Calculated properties

optB88-vdW//rev-vdW-DF2 gives the elementary step CHCHCHCHC* + O* → CCHCHCHC* + OH* on Co(0001) (remark: not checked against measurements) a reaction energy (each species adsorbed separately) of -0.12 eV.
DFT-PBEsol gives the band of the O-H stretch of weakly hydrogen-bonded OH bonded to Si (5 modes per cell) on α-quartz SiO2(10-10) with 7.6 vicinal silanols per nm² (A_cell = 1.3 nm²) a mean length of the stretching bonds of 0.989 Å.
r²SCAN+rVV10 predicts that the reaction N2H4 → NHNH2* + H* (dissociative adsorption) on bare Ru(0001) surface (lateral cell area of 1.01 nm²) (remark: this method missed its lab check on barriers) has an activation barrier (from the adsorbed state) of 0.93 eV, a transition-state energy (relative to the separated reactants) of -0.96 eV and a reverse barrier of 1.73 eV.
DFT-r2SCAN gives an O atom (bonded to 3 Ga; 3.84 Å from the defect) at interstitial H (charge -1; as a hydroxyl; nearest metals Ga at 2.4 Å, Ga at 2.7 Å, Ga at 3.6 Å, Ga at 3.7 Å and Ga at 3.7 Å) in Ga2O3 in the amorphous phase (remark: such values missed their lab check; a learned potential made the glass; metals trap two of the electrons, and in HSE06 such forms are almost never as stable as charge +1) a quadrupole coupling C_Q of ¹⁷O of 5.32 MHz and a field-gradient asymmetry η of 0.65.
BEEF-vdW on rescaled rev-vdW-DF2 geometries predicts that a single Ti_Si defect 1.4 Å beneath the Si-terminated NiSi2(111) surface (remark: the same calculation in rev-vdW-DF2 missed its lab check on pure metals) has a substitution energy (Ti taken from solid Ti, Si returned to solid Si) of -0.11 eV and a segregation energy (from the like site 4.6 Å deep, negative if this site is favored) of 0.39 eV.
DFT-r2SCAN gives an O atom (neighbours Ga at 1.87 Å (which has 5 O), Zn at 1.96 Å (4 O), In at 2.10 Å (5 O)) in reduced-density amorphous InGaZnO4 (ρ = 5.24 g cm⁻³) (defect-free, melt-quenched sample 4) (remark: not checked against measurements; a learned potential made the glass) an initial-state O 1s binding-energy shift (relative to its element's mean in the defect-free film) of -0.46 eV.
BEEF-vdW on rev-vdW-DF2 geometries predicts that an ordered monolayer of the alcohol C12H26O (R-OH → RO* + H*, R = dodecyl, H* on a surface anion) on unmodified HfO2(-111) in the monoclinic phase (remark: not checked against measurements; a small difference, which magnifies errors; at one density or more, protons moved, so the layer isn't quite the equation's product) has a reaction energy per added molecule (on going from 2.29 to 4.58 per nm², negative if favourable) of -1.2 eV.
HISS predicts that a Ga dangling bond (backed by three N) with added H near the interface of SiO2 on the polar faces of Al0.25Ga0.75N (site in Al0.25Ga0.75N, distance to interface 1 = 0.5 Å, Al0.25Ga0.75N(0001) metal face next to SiO2) (remark: one site in one model; shallow levels aren't counted; a lower structure may be missing; the passivant doesn't stay bonded at the defect; the defect moves or rebonds away from this site) has a stable charge with the Fermi level at the VBM of Al0.25Ga0.75N of 2 e and a stable charge with the Fermi level at the CBM of Al0.25Ga0.75N of 0.00 e.
transition-state theory on r²SCAN+rVV10 predicts that MoCl5 adsorbed on a full inhibitor layer of acetylacetone (enol) (bound by Hacac + NH2* → C5H7O2* + NH3; 3.4 per nm²), less one molecule per cell, on amorphous Si3N4 with 4.3 NH2 and 4.3 NH per nm² (1.16 nm² cell) (remark: not checked against measurements; one patch of a glass that a learned potential made; the slab has a lower form; with estimated vibrations) has a Arrhenius activation energy of molecular desorption (400 °C) of 1.46 eV, a log10 of the prefactor of molecular desorption in s⁻¹ (400 °C) of 19.1, a log10 of the rate constant of molecular desorption in s⁻¹ (250 °C) of 4.9, a log10 of the rate constant of molecular desorption in s⁻¹ (400 °C) of 8.1 and a log10 of the rate constant of molecular desorption in s⁻¹ (550 °C) of 10.1.
r²SCAN molecular dynamics gives the recoil ejection of Cu from the surface of initially bare Cu(111), then modified (added F: 1.5 per nm²) (kick along the outward normal to the Cu atom, which has 9 Cu-Cu and 1 Cu-F bonds to the surface and lies 1.40 Å below the highest atom, 0.66 nm² cell at 0 K) (remark: not checked against measurements; may be off, as the trajectory didn't conserve energy well) an outward kinetic energy left to the Cu once it has escaped (estimated after a recoil of 5.706 eV) of 0.02 eV.
r²SCAN on r²SCAN+rVV10 geometries predicts that a surface Ir atom (bonded to H, O and 9 Ir; 1.2 Å below the adsorbate-free surface's top heavy atom; one of 2 alike) beside reacted H2 (split into 2 × H (on Ir)) on p(2×2)-O/Ir(111) (0.25 ML, fcc hollow) (at a coverage of 0.98/nm²) (remark: other products may be lower) has a Bader charge of Ir (ground state) of 0.24 e and a Bader charge of Ir (with the core hole, counting its charge) of 0.08 e.
LAK ΔSCF on r²SCAN geometries predicts that an O atom (neighbours Ga at 1.82 Å (which has 4 O), In at 2.19 Å (6 O), In at 2.21 Å (6 O); 2.72 Å from the defect) at an O vacancy holding one H (charge +1; as H on metal; the missing O was bonded to 2 In and 1 Zn; nearest metals In at 2.1 Å, In at 2.1 Å, Zn at 2.2 Å, In at 3.2 Å and Zn at 3.2 Å) in amorphous In-Ga-Zn oxide (In:Ga:Zn = 5:1:3) (remark: not checked against measurements; a learned potential made the glass; without the cell's charged background, about 0.2 eV higher per unit of positive charge) has a core-level O 1s binding-energy shift (relative to its element's mean in the defect-free film) of 0.23 eV.
PBEsol ΔSCF on r²SCAN+rVV10 geometries gives a C atom (in C3H7Si; bonded to 3 H and C) of reacted Si(nPr)Cl3 (split into C3H7Si (on Mo) and 3 × Cl (on Mo)) on pristine Mo(110) (at a coverage of 0.89/nm²) (remark: not checked against measurements; other products may be lower; the hole is probably overscreened in this small cell; a charge-transfer final state, so the main line may lie higher) a core-level C 1s binding-energy shift (relative to C bonded to 3 H and C in gaseous Si(nPr)Cl3, after adding the adsorbate-free surface's work function) of -0.87 eV.
r²SCAN + SOC predicts that cubic SrMg (Pm-3m, no. 221) (r²SCAN geometry) has a mean Fermi velocity of 6.47 ×10⁵ m/s.
HSE06 on r²SCAN geometries gives substitutional Br on the O site at the (10-10) IDB* in hexagonal zinc(II) oxide (P6_3mc, no. 186) (net charge +1 e) (remark: not checked against measurements) a segregation energy (on the site nearest the fault plane, negative if bound) of -0.042 eV.
r²SCAN on HSE06 geometries predicts that oxygen-site carbon in m-zirconium oxide (charge -1, spin 1/2, on the O site with 4 Zr at a mean 2.21 Å, about C1 symmetry, nucleus: O with 4 Zr at 2.14 to 2.32 Å, 2.69 Å from the atom with the most spin) (remark: this charge is never the stable one; in a test radical the isotropic part was over 25% off the all-electron value) has an isotropic ¹⁷O hyperfine coupling a of -19.2 MHz and an axial ¹⁷O hyperfine coupling b (A∥ = a + 2b) of -5.75 MHz.
B3LYP-D4/C-PCM gives the first transition state in the aqueous cleavage of the Si-F bond of Si(OSiH3)2(OH)-F (a cluster model of fluorinated SiO2) by water (helped by HF) (3 further explicit waters, etchant at 1 mol/L, associative path; at this point: Si-O forms) a Si-F distance (bond to the leaving group) of 1.648 Å, a magnitude of the imaginary frequency of 155 cm-1, a Si-O distance (forming bond) of 2.312 Å and an angle between the forming bond and the bond to the leaving group of 178 degrees.
HISS gives the silicon self-interstitial in 4H-carborundum (net magnetization 1 μB (q = +3), 0 μB (q = +2)) (remark: one charge is never the lowest (negative U); such values missed their lab check) a relaxation energy (charge +3, from the geometry of charge +2) of 0.42 eV, a Huang Rhys factor (charge +3, from the geometry of charge +2) of 5.1, an effective phonon energy (charge +3, along the +3/+2 configuration coordinate) of 75 meV, a relaxation energy (charge +2, from the geometry of charge +3) of 0.39 eV, a Huang Rhys factor (charge +2, from the geometry of charge +3) of 4.8 and an effective phonon energy (charge +2, along the +3/+2 configuration coordinate) of 74 meV.
r²SCAN with HSE06 band edges predicts that gallium-site beryllium in monoclinic ordered Ga0.125Al0.875N (Cm, no. 8) (ordered alloy, under the most favorable growth conditions for the defect, Δμ_Be = -1.33 eV and Δμ_Ga = -0.27 eV relative to the elemental phases) (remark: not checked against measurements) has a formation energy with Fermi level at valence band top (charge +1) of 3.37 eV, a formation energy with Fermi level at valence band top (charge -1) of 3.60 eV and a formation energy with Fermi level in mid gap of 0.98 eV.
r²SCAN ΔSCF predicts that a Ga atom (neighbours O at 1.80, 1.82 and 1.85 Å; H at 1.67 Å; nearest metal Ga at 2.83 Å; 1.67 Å from the defect) at an O vacancy holding one H (charge +1; as H on metal; the missing O was bonded to 2 Ga and 1 Zn; nearest metals Ga at 2.0 Å, Ga at 2.0 Å, Zn at 2.9 Å, Ga at 3.2 Å and Ga at 3.3 Å) in a-InGaZnO (In:Ga:Zn = 1:3:2) (remark: not checked against measurements; a learned potential made the glass; without the cell's charged background, about 0.2 eV higher per unit of positive charge) has a core-level Ga 2p binding-energy shift (relative to its element's mean in the defect-free film) of 0.66 eV.
LAK on r²SCAN geometries predicts that an O atom (bonded to 2 In and 2 Zn; 3.16 Å from the defect) at an O vacancy (charge 0; the missing O was bonded to 3 In and 1 Zn; nearest metals Zn at 1.5 Å, In at 2.0 Å, In at 2.4 Å, In at 2.7 Å and In at 3.4 Å) in a-InGaZnO (In:Ga:Zn = 3:1:2) (remark: such values missed their lab check; a learned potential made the glass; includes a lasting rearrangement of the glass) has a quadrupole coupling C_Q of ¹⁷O of 1.00 MHz.
r²SCAN+rVV10 predicts that the reaction Si-H* + MoOF4 → Si-F* + MoHOF3 on 2×1-reconstructed Si(100) with both atoms of each dimer terminated by one H apiece (slab cell with a surface area of 1.18 nm²) has a length of the new Si-F bond in the product of 1.61 Å.
r²SCAN+rVV10//rev-vdW-DF2 predicts that CH2NCH2 adsorbed on the Ni/Si-terminated NiSi(111) surface (remark: the same calculation in rev-vdW-DF2 missed its lab check) has a formation energy (against CH4(g), NH3(g) and H2(g)) of 1.30 eV.
ωB97M(2)//PBE0-D3(BJ) predicts that the gas-phase reaction CuCl2 → CuCl + Cl has a bond dissociation enthalpy at 298 K of 236.5 kJ/mol.
ωB97M-V/SMD//B3LYP-D4 with 12 explicit outer waters predicts that aqueous [Fe(HCO3)(OH)(H2O)4]⁺ (octahedral, sextet, ligand bound by 1 O, protonated at O; ligand, in any protonation state: carbonate) has a total intrinsic atomic orbital charge on the outer waters of 0.37 e.
HSE06 ΔSCF on r²SCAN+rVV10 geometries predicts that an Al atom (bonded to 2 C and Cl, and to O of the surface) of intact adsorbed AlMe2Cl on hydroxyl-terminated α-Al2O3(0001) at a bridging OH coverage of 15.3 nm⁻² (at a coverage of 0.73/nm²) (remark: not checked against measurements) has a core-level Al 2p3/2 binding-energy shift (relative to Al bonded to 2 C and Cl in gaseous AlMe2Cl) of -2.96 eV.
optB88-vdW on rev-vdW-DF2 geometries predicts that an ordered monolayer of the phosphonic acid C11H25O3P (R-PO(OH)2 → RPO3H* + H*, R = undecyl, H* on a surface anion) on TiO2 (anatase, (101) surface, no adsorbates) (5.17 molecules per square nanometre, with 2 in the computational cell) (remark: not checked against measurements; protons moved, so the layer isn't quite the equation's product) has a reaction energy per molecule (from the uncoated surface and the gas, negative if favourable) of -3.26 eV.
RPBE predicts that one Cu atom adsorbed on two Ti monolayers grown pseudomorphically on Ta(110) (remark: not checked against measurements; the added element's arrangement is assumed) has a hopping diffusion barrier in the easiest direction of 0.192 eV.
HSE06 on r²SCAN geometries (VASP) gives substitutional S solute on the P site at a coherent (111) twin boundary in cubic gallium(III) phosphide (F-43m, no. 216) (rotational twin, +1 charge state, energy zero at its bulk site on the lower-energy side of the polar interface) (remark: not checked against measurements; uncertain by about 0.005 eV from the potential step across the fault) a site energy (1.2 Å from the fault's middle towards the cation face, in hexagonal stacking) of -0.017 eV and a site energy (2.0 Å from the fault's middle towards the anion face, in cubic stacking) of 0.003 eV.
HSE06 on r²SCAN geometries gives heavily fluorine-doped β-Ga2O3 (C2/m) with dopants occupying 2.78% of the oxygen sites (1.6×10²¹ atoms/cm³) (uncharged dopants in a regular array, each next to 3 gallium atoms (1 in tetrahedral positions), r2SCAN lattice as before doping, mirror-only site symmetry, SOC ignored) (remark: this method missed its lab check; another form is close in energy, and other methods may prefer it) a Fermi level above the valence band edge of 5.323 eV, a rise of the absorption edge of 1.198 eV, an optical effective mass of the electrons of 0.453 m_e and a unscreened plasma energy of 2.20 eV.
harmonic transition-state theory on r²SCAN+rVV10//rev-vdW-DF2 predicts that CHCC* → CCC* + H* on Al/Co-terminated CoAl(110) (remark: the same calculation in rev-vdW-DF2 missed its lab check on barriers; the energy of spin polarization is rev-vdW-DF2's; the program warned about an electronic state; the slab's lower magnetic state isn't used) has a log10 of the forward rate constant in s⁻¹ (200 °C) of 6.8, a log10 of the forward rate constant in s⁻¹ (300 °C) of 7.9, a log10 of the forward rate constant in s⁻¹ (400 °C) of 8.7 and a log10 of the backward rate constant in s⁻¹ (300 °C, per site at unit coverages) of 5.0.
harmonic transition-state theory on optB88-vdW//rev-vdW-DF2 gives the reaction CH3NC(CH3)(O)NCH3* → Me-amd* + O* on Ni(111) (Me-amd: N,N'-dimethylacetamidinate) (remark: the same calculation in rev-vdW-DF2 missed its lab check on barriers) a log10 of the forward rate constant in s⁻¹ (200 °C) of 9.7, a log10 of the forward rate constant in s⁻¹ (300 °C) of 10.3, a log10 of the forward rate constant in s⁻¹ (400 °C) of 10.8 and a log10 of the backward rate constant in s⁻¹ (300 °C, per site at unit coverages) of -2.5.